DFT results

| Crystal | Symmetry | System | Functional | Remark | Result |
|---|---|---|---|---|---|
| Ru(C$_2$H$_5$)F$_4$/Ru(0001) adsorption system | - | - | RPBE//rev-vdW-DF2 | the same calculation in rev-vdW-DF2 missed its lab check | formation energy (against Ru(s), CH4(g), HF(g) and H2(g)) 2.79 eV |
| Ta(N(CH3)2)2(NH2) adsorbed on N-terminated ε-TaN(10-11) | - | - | RPBE//rev-vdW-DF2 | the same calculation in rev-vdW-DF2 missed its lab check | formation energy (against Ta(s), CH4(g), NH3(g) and H2(g)) 2.37 eV |
| interstitial molecular O$_2$ in amorphous In-Ga-Zn-O with In:Ga:Zn of 3:1:2 | - | adjacent to a void, where the charge 0 state is a triplet O$_2$ molecule with no metal bound to either O, Fermi energy at the conduction band edge, relative to gaseous O$_2$ | DFT-HSE06 | a learned potential made the glass; not checked against measurements, and a related check on crystals missed; without dispersion; one site in one model | formation energy (charge 0) 0.79 eV; formation energy (charge -1) 0.51 eV; formation energy (charge -2) 0.73 eV |
| F occupying the oxygen site in amorphous 3:2:1 In-Ga-Zn oxide | - | on the oxygen site formerly bound to gallium at 1.91 Å, indium at 2.17 and 2.21 Å and zinc at 2.24 Å, Fermi energy at the conduction band edge, with respect to ½F$_2$ and ½O$_2$ | HISS | a learned potential made the glass; not checked against measurements; one site in one model | formation energy (charge +1) -0.71 eV; formation energy (charge -1) 0.65 eV |
| cubic aluminum | Fm-3m, cubic | aluminum self-interstitial (Al$_{i}$), Al-Al dumbbell on the Al site, approximately along ⟨100⟩ | RPBE | not checked against measurements | formation energy 2.66 eV |
| Mo(OH)F$_4$/Mo(110) adsorption system | - | - | optB88-vdW//rev-vdW-DF2 | the same calculation in rev-vdW-DF2 missed its lab check | formation energy (against Mo(s), HF(g), H2O(g) and H2(g)) -5.32 eV |
| CH3C(C)OH adsorbed on Ir(111) | - | - | RPBE//rev-vdW-DF2 | the same calculation in rev-vdW-DF2 missed its lab check | formation energy (against CH4(g), H2O(g) and H2(g)) 3.39 eV |
| Ti(CH$_3$)* on Si-terminated C54-TiSi$_2$(111) | - | - | RPBE//rev-vdW-DF2 | the same calculation in rev-vdW-DF2 missed its lab check | formation energy (against Ti(s), CH4(g) and H2(g)) 0.11 eV |
| vacant O site near the boundary between Al$_2$O$_3$ and Al$_{0.25}$Ga$_{0.75}$N(0001) | - | a-Al$_2$O$_3$/Al$_{0.25}$Ga$_{0.75}$N(0001) Ga-face, interface 1, 3.6 Å into the a-Al$_2$O$_3$, site bonded to 3 Al, E$_F$ = E$_{VBM}$(Al$_{0.25}$Ga$_{0.75}$N), O$_2$ molecule reference | DFT-HSE06 | one site in one model; includes a wider rearrangement of the stack; not converged with the cell's size; a lower structure may be missing; not checked against measurements | formation energy (charge +2) 0.16 eV |
| adsorbed cyclic CH$_2$CH$_2$CH$_2$CH$_2$CH on the CoSi$_2$(110) surface exposing both Co and Si | - | - | optB88-vdW//rev-vdW-DF2 | the same calculation in rev-vdW-DF2 missed its lab check | formation energy (against CH4(g) and H2(g)) 3.21 eV |
| CH$_3$NCH adsorbate on the Si termination of TiSi(210) (axis convention b < c < a) | - | - | RPBE//rev-vdW-DF2 | the same calculation in rev-vdW-DF2 missed its lab check | formation energy (against CH4(g), NH3(g) and H2(g)) 3.08 eV |
| AlCl3I adsorbed on θ-CuAl2(001) with Al termination | - | - | optB88-vdW//rev-vdW-DF2 | the same calculation in rev-vdW-DF2 missed its lab check; some starts fell apart, so it may be short-lived | formation energy (against Al(s), HCl(g), HI(g) and H2(g)) -6.79 eV |
| atomic Sc adsorbed on Al/Sc-terminated Al3Sc(111) | - | - | r²SCAN+rVV10//rev-vdW-DF2 | the same calculation in rev-vdW-DF2 missed its lab check | formation energy (against Sc(s)) 0.40 eV |
| SiH$_2$Cl(ads) on CoSi(100) with Co/Si termination | - | - | rev-vdW-DF2 | this method missed its lab check | formation energy (against SiH4(g), HCl(g) and H2(g)) -2.28 eV |
| H_O (one H on an O site) in amorphous In-Ga-Zn oxide with In:Ga:Zn = 3:1:1 | - | average over sites, Fermi energy at the conduction band bottom, with respect to ½O$_2$ and ½H$_2$ | DFT-r2SCAN | a learned potential made the glass; not checked against measurements | formation energy (charge +1) 2.71 eV |
| interstitial Cl in amorphous InGaZnO$_4$ (cooling rate of 270 × 10¹² K/s) | - | form at this site for q = -1: chloride ion, bonds: Cl–Zn 2.34 Å and Cl–In 2.53 Å, E$_C$ − E$_F$ = 0 eV, reference: ½Cl$_2$ | HSE06 (relaxed in HSE06) | a learned potential made the glass; not checked against measurements; one site in one model | formation energy (charge -1) -1.16 eV |